Calculated properties

hexagonal zirconium monoxide (P-62m, #189) was studied in DFT (PBEsol), where its shear modulus equals 125 GPa and its Young's modulus equals 313 GPa. The (110) surface of silver cadmium indium selenide (AgCd2InSe4) (I-42m, #121) was studied in DFT (r2SCAN), where its surface energy equals 0.4 J/m2. Within DFT (r2SCAN), Nb3Co3CuInSn2 (Imm2, #44) is found to have an energy of formation of -0.1 eV/atom. Within DFT (r2SCAN), Mo3S3I (R-3, #148) (remark: the magnetic order is undecided) is found to have a net moment of 0.1 μB/atom. Within r2SCAN+U+rVV10, GeWO5 (P4/n, #85) is found to have a shear modulus of 58 GPa and a Young's modulus of 137 GPa. Within r2SCAN+rVV10, Rh4PdCu4Zn7Ge2 (P4/mmm, #123) is found to have a volume of 13 Å³/atom. scandium selenide (Sc6Se5) (C2/m, #12) was studied in DFT (r2SCAN), where its bulk modulus equals 78 GPa. Li4BaCa2Si2N6 (C2/m, #12) was studied in DFT (r2SCAN), where its energy of formation equals -1.1 eV/atom. Al8C3N4 (R-3m, #166) was studied in hybrid DFT (HSE06), where its computed band gap equals 0.0 eV. SbB7O12 (P-1, #2) was studied in DFT (r2SCAN), where its net moment equals 0.0 μB/atom. Within r2SCAN+rVV10, strontium hafnium selenide (Sr2HfSe4) (Pbca, #61) is found to have a density of 5.46 g/cm³, an energy above competing phases of 79 meV/atom and a cohesive energy of 5.00 eV/atom. Within r2SCAN+rVV10, CaCuP (P63/mmc) is found to have a volume of 18 Å³/atom. Within DFT (r2SCAN), the (112) surface of intermetallic PtCu2Ag5 (P4/mmm, #123) is found to have a work function of 4.6 eV. Within r2SCAN+rVV10, titanium mercury carbide (Ti6Hg2C5) (P63/mmc, #194) is found to have a net moment of 0.0 μB/atom. The (001) surface of Mn9Ag2Al5 (P4mm) was studied in DFT (r2SCAN), where its surface energy equals 1.2 J/m2. Within py-sc-fermi, on r2SCAN's energies with HSE06's band edges, Bi2Sn2O7 (Cc) (put: donor, on: anion, density: saturated, kelvin: 300, level: hse06-edges) is found to have a log10 of the dissolved donor atoms per cm³ of 19.9. mercury indium selenide (I-42m, #121) was studied in r2SCAN+rVV10, where its shear modulus equals 16 GPa and its Young's modulus equals 43 GPa. W(AsO3)(AsO4) (P-3, #147) was studied in r2SCAN+U, where its energy of formation equals -1.6 eV/atom. Within PBE0, lithium beryllium vanadium oxide (LiBeVO4) (I-4, #82) is found to have a computed band gap of 6.2 eV. Within r2SCAN+rVV10, the (001) surface of CsAl3Sb2Te2 (P42/mmc, #131) is found to have a semilocal electron affinity of 0.30 eV and a semilocal ionisation energy of 1.69 eV. Within DFT (r2SCAN), molybdenum gallium boride (Mo2GaB2) (I-4m2, #119) is found to have a net moment of 0.0 μB/atom. The (001) surface of radium carbonate (P21/m, #11) was studied in r2SCAN+rVV10, where its ionization energy equals 5.2 eV. zirconium manganese germanide (Zr2Mn3Ge) (R-3m, #166) was studied in DFT (r2SCAN), where its largest atomic moment equals 3.29 μB, its magnetisation equals 0.20 T, its size of the spin polarisation at Fermi level equals 18 % and its lead of parallel spins over the best other order equals -58 meV per magnetic atom. Within DFT (r2SCAN), the (131) surface of tantalum gallium silicide (Ta3GaSi5) (C2, #5) is found to have a surface energy of 2.1 J/m2.